First-principles data

zinc-blende gallium monophosphide in F-43m, chlorine substitutional on phosphorus (ClP), M_tot = 1 μ_B at q = +1, M_tot = 0 μ_B at q = 0 by DD-r²SCAN (remark: one charge is never the lowest (negative U)) -> configuration-coordinate difference ΔQ between the q = +1 and q = 0 equilibrium geometries 12.50 amu^½ Å, ΔR_max between charge states +1 and 0 0.93 Å
C on Si's site near the interface of nitrided SiO2 on the polar faces of 4H-SiC, 5.8 Å into 4H-SiC from interface 1, Si face (0001) of 4H-SiC against nitrided SiO2 by r²SCAN (remark: one site in one model; shallow levels aren't counted) -> stable charge state q for all Fermi levels in the 4H-SiC gap 0.00 e